Simulation summary

unsupported (001) nanosheet comprising 6 cationic layers of orthorhombic Pca21-ZrO2, c as the polar axis, biaxial strain of +3%, OH⁻/H⁺ adsorbed on the positive/negative polar surfaces, 1 each per 28 Å² by PBEsol on r2SCAN+rVV10 geometries (remark: not checked against measurements; includes the effect of the field from its faces' net charge; rough, as the bare film leaves this phase) => H2O adsorption energy per pair of charges placed on the faces, relative to the clean slab (negative if exothermic) -0.110 eV
unsupported (011) nanosheet comprising 8 cationic layers of orthorhombic Pca21-Hf0.5Zr0.5O2, P_s along c, interleaved Hf and Zr atomic layers, double-sided H2O adsorption, 3 per side per 37 Å² cell by LDA on r2SCAN+rVV10 geometries (remark: the same calculation in r2SCAN+rVV10 missed its lab check; includes the effect of the field from its faces' net charge; rough, as the bare film leaves this phase) => E_ads per H2O on the clean slab (negative if exothermic) -1.465 eV
isolated HfO2(011) slab of 5 cation layers cleaved from the bulk polar orthorhombic Pmn21 phase, indexed on a 3.4 × 5.1 × 3.8 Å cell, 1×2 cell, with 1 × (O²⁻ added on the positive face and O²⁻ taken off on the negative face) per 87 Å² cell by PBEsol on r2SCAN+rVV10 geometries (remark: not checked against measurements; includes the effect of the field from its faces' net charge; it may have no barrier to the lower form; rough, as the bare film leaves this phase; only metastable) => reaction energy per pair of charges placed on the surfaces, relative to the clean slab (negative if favourable) 4.017 eV
(0001)-cut slab of B4 (wurtzite, P63mc) GaN with 4 cationic layers and vacuum on both sides, 2×2 surface unit cell, area 35 Å², 3 F⁻ added to the positively charged face and an equal number of H⁺ to the negatively charged face by one-shot HSE06 on r2SCAN+rVV10 orbitals and geometries (remark: not checked against measurements; rough, as the bare film leaves this phase) => HF adsorption energy per pair of charges placed on the faces, relative to the clean slab (negative if exothermic) -3.063 eV
(0001)-cut slab of B4 (wurtzite, P63mc) AlN with 4 cationic layers and vacuum on both sides, 2×2 surface unit cell, area 33 Å², 3 F⁻ added to the positively charged face and an equal number of H⁺ to the negatively charged face by r2SCAN+rVV10 (remark: not checked against measurements; rough, as the bare film leaves this phase) => HF adsorption energy per pair of charges placed on the faces, relative to the clean slab (negative if exothermic) -3.408 eV